First-principles data

Calculations on initially bare bixbyite Y2O3(111), after adsorbing 3.1 HF per nm² (1.94 nm² cell) with r2SCAN+rVV10 yield a q_Y from Bader analysis before modification, averaged over surface Y that will bond to 1 added F of 2.19 e, an avg. Bader partial charge, surface Y carrying 1 added F, after modification of 2.25 e, a mean interatomic distance, prior to modification, along the Y–O back bonds that stay intact, for surface Y binding 1 added F of 2.258 Å and an average backbond length to O after the modification for surface Y bound to 1 of the added F (intact backbonds only) of 2.309 Å.
Calculations on Si3N4(10-10) (β phase, clean surface + 3.0 adsorbed HCl per nm²) (surface unit cell of 1.32 nm²) with r2SCAN+rVV10 (remark: a rebuilt layer, which a real surface needn't reach) yield a q_Si from Bader analysis before modification, averaged over surface Si that will bond to 1 added Cl of 3.12 e, an avg. Bader partial charge, surface Si carrying 1 added Cl, after modification of 3.18 e, a mean interatomic distance, prior to modification, along the Si–N back bonds that stay intact, for surface Si binding 1 added Cl of 1.666 Å and an average backbond length to N after the modification for surface Si bound to 1 of the added Cl (intact backbonds only) of 1.723 Å.
Calculations on the Mo(100) surface carrying 5.1 adsorbed nitrogen atoms per nm², with no termination before adsorption (surface unit cell of 0.79 nm²) with r2SCAN+rVV10 (remark: r2SCAN+rVV10's magnetism here may be an artefact) yield a q_Mo from Bader analysis before modification, averaged over surface Mo that will bond to 2 added N of -0.10 e, an avg. Bader partial charge, surface Mo carrying 2 added N, after modification of 0.48 e, a pre-modification average Mo–Mo back-bond distance (bonds that remain unbroken) at surface Mo sites that bind 2 added N of 2.713 Å and an average length of the unbroken Mo–Mo back bonds after surface modification, for surface Mo atoms with 2 added N attached of 2.866 Å.
With r2SCAN+rVV10, we obtain for RuAl(110) + 1.0 N/nm² (adsorbed on the bare surface) (surface unit cell of 1.00 nm²) (remark: r2SCAN+rVV10's magnetism here may be an artefact) a q_Al from Bader analysis before modification, averaged over surface Al that will bond to 1 added N of 1.72 e, an avg. Bader partial charge, surface Al carrying 1 added N, after modification of 2.00 e, a mean interatomic distance, prior to modification, along the Al–Ru back bonds that stay intact, for surface Al binding 1 added N of 2.574 Å and an average backbond length to Ru after the modification for surface Al bound to 1 of the added N (intact backbonds only) of 2.589 Å.
With r2SCAN+rVV10, we obtain for rearranged OH-terminated amorphous InGaZnO4 with 1.7 OH/nm² replaced by Cl (surface unit cell of 1.16 nm²) (remark: one patch of a glass that a learned potential made) a q_Ga from Bader analysis before modification, averaged over surface Ga that will bond to 1 added Cl of 1.96 e, an avg. Bader partial charge, surface Ga carrying 1 added Cl, after modification of 1.88 e, a mean interatomic distance, prior to modification, along the Ga–O back bonds that stay intact, for surface Ga binding 1 added Cl of 1.857 Å and an average backbond length to O after the modification for surface Ga bound to 1 of the added Cl (intact backbonds only) of 1.852 Å.
Calculations on initially bare Si0.5Ge0.5(100), with buckled dimers (p(2×2)), after adsorbing 4.9 F per nm² (1.23 nm² cell) with r2SCAN+rVV10 (remark: a rebuilt layer, which a real surface needn't reach; one random arrangement of the alloy) yield a mean Bader charge before the modification, lifted surface Si bonded to 3 F of the added atoms of 0.21 e and a mean Bader charge of lifted surface Si bonded to 3 F from the added atoms, after modification of 2.12 e.
With r2SCAN+rVV10, we obtain for hydroxylated bixbyite In2O3(111) (3.4 bridging OH/nm²) after adsorption of 4.5 HCl/nm² (surface unit cell of 1.78 nm²) (remark: a rebuilt layer, which a real surface needn't reach) a q_In from Bader analysis before modification, averaged over surface In that will bond to 1 added Cl of 1.93 e, an avg. Bader partial charge, surface In carrying 1 added Cl, after modification of 1.94 e, a mean interatomic distance, prior to modification, along the In–O back bonds that stay intact, for surface In binding 1 added Cl of 2.184 Å and an average backbond length to O after the modification for surface In bound to 1 of the added Cl (intact backbonds only) of 2.185 Å.
With r2SCAN+rVV10, we obtain for the surface formed by adsorbing 7.1 I per nm² on clean NiSi(010) (Miller indices in the Pnma cell whose shortest axis is b) (surface unit cell of 1.13 nm²) (remark: a rebuilt layer, which a real surface needn't reach; the starting surface has a lower form) a q_Si from Bader analysis before modification, averaged over surface Si that will bond to 1 added I of 0.29 e, an avg. Bader partial charge, surface Si carrying 1 added I, after modification of 0.69 e, an average intact back-bond distance to Ni and Si prior to modification, for surface Si subsequently coordinated by 1 added I of 2.347 Å and an average length of intact back bonds to Ni and Si after modification, for surface Si bonded to 1 added I of 2.328 Å.
With r2SCAN+rVV10, we obtain for the pristine monoclinic HfO2(-111) slab after adding 1.5 HBr per nm² as adsorbate (surface unit cell of 1.31 nm²) a q_O from Bader analysis before modification, averaged over surface O that will bond to 1 added H of -1.25 e, an avg. Bader partial charge, surface O carrying 1 added H, after modification of -1.29 e, a mean interatomic distance, prior to modification, along the O–Hf back bonds that stay intact, for surface O binding 1 added H of 1.968 Å and an average backbond length to Hf after the modification for surface O bound to 1 of the added H (intact backbonds only) of 2.162 Å.
With r2SCAN+rVV10, we obtain for Ir(111), with a quarter layer of O in fcc hollows (2×2), after adsorbing 3.9 Cl per nm² (surface unit cell of 1.02 nm²) a q_Ir from Bader analysis before modification, averaged over surface Ir that will bond to 1 added Cl of -0.06 e, an avg. Bader partial charge, surface Ir carrying 1 added Cl, after modification of 0.16 e, a pre-modification average Ir–Ir back-bond distance (bonds that remain unbroken) at surface Ir sites that bind 1 added Cl of 2.702 Å and an average length of the unbroken Ir–Ir back bonds after surface modification, for surface Ir atoms with 1 added Cl attached of 2.717 Å.
With r2SCAN+rVV10, we obtain for the clean (110) surface of rutile-phase TiO2 following HCl adsorption to a coverage of 3.5 molecules/nm² (surface unit cell of 1.15 nm²) (remark: a rebuilt layer, which a real surface needn't reach; sensitive to the slab's thickness) a q_Ti from Bader analysis before modification, averaged over surface Ti that will bond to 1 added Cl of 2.33 e, an avg. Bader partial charge, surface Ti carrying 1 added Cl, after modification of 2.33 e, a mean interatomic distance, prior to modification, along the Ti–O back bonds that stay intact, for surface Ti binding 1 added Cl of 1.958 Å and an average backbond length to O after the modification for surface Ti bound to 1 of the added Cl (intact backbonds only) of 1.951 Å.
With r2SCAN+rVV10, we obtain for OH-terminated a-SiO2 with 0.7 HF/nm² adsorbed (rearranged structure) (surface unit cell of 1.45 nm²) (remark: a rebuilt layer, which a real surface needn't reach; one patch of a glass that a learned potential made) a q_Si from Bader analysis before modification, averaged over surface Si that will bond to 1 added F of 3.35 e, an avg. Bader partial charge, surface Si carrying 1 added F, after modification of 3.37 e, a mean interatomic distance, prior to modification, along the Si–O back bonds that stay intact, for surface Si binding 1 added F of 1.655 Å and an average backbond length to O after the modification for surface Si bound to 1 of the added F (intact backbonds only) of 1.631 Å.
Calculations on Si(100)-(2×1) slab, one OH plus one H per dimer, every OH on the same row side, after Cl substitution of 0.8 OH per square nanometre (surface unit cell of 1.18 nm²) with r2SCAN+rVV10 yield a q_Si from Bader analysis before modification, averaged over surface Si that will bond to 1 added Cl of 0.89 e, an avg. Bader partial charge, surface Si carrying 1 added Cl, after modification of 0.58 e, a pre-modification average Si–Si back-bond distance (bonds that remain unbroken) at surface Si sites that bind 1 added Cl of 2.380 Å and an average length of the unbroken Si–Si back bonds after surface modification, for surface Si atoms with 1 added Cl attached of 2.377 Å.
Calculations on initially bare Al(110), after adsorbing 13.3 O per nm² (0.90 nm² cell) with r2SCAN+rVV10 (remark: a rebuilt layer, which a real surface needn't reach) yield a q_Al from Bader analysis before modification, averaged over surface Al that will bond to 1 added O of 0.02 e, a pre-modification average Al–Al back-bond distance (bonds that remain unbroken) at surface Al sites that bind 1 added O of 2.823 Å and an average length of the unbroken Al–Al back bonds after surface modification, for surface Al atoms with 1 added O attached of 2.816 Å.
With r2SCAN+rVV10, we obtain for initially bare cubic TaN(100), after adsorbing 20.8 F per nm² (0.77 nm² cell) (remark: a rebuilt layer, which a real surface needn't reach; r2SCAN+rVV10's magnetism here may be an artefact; the slab may be too thin; the starting surface has a lower form) a mean Bader charge before the modification, lifted surface Ta bonded to 1 F of the added atoms of 1.65 e, a mean Bader charge of lifted surface Ta bonded to 1 F from the added atoms, after modification of 2.22 e, an average length of the intact Ta–N back bonds before surface modification (lifted surface Ta bonded to 1 added F) of 2.232 Å and a final mean length of the Ta–N back bonds that survive modification, for surface Ta lifted and bonded to 1 added F of 2.201 Å.
Calculations on initially bare α-Al2O3(0001), after adsorbing 10.2 HBr per nm² (1.37 nm² cell) with r2SCAN+rVV10 (remark: a rebuilt layer, which a real surface needn't reach) yield a mean Bader charge before the modification, lifted surface Al bonded to 1 Br of the added atoms of 2.55 e, a mean Bader charge of lifted surface Al bonded to 1 Br from the added atoms, after modification of 2.60 e, an average length of the intact Al–O back bonds before surface modification (lifted surface Al bonded to 1 added Br) of 1.687 Å and a final mean length of the Al–O back bonds that survive modification, for surface Al lifted and bonded to 1 added Br of 1.895 Å.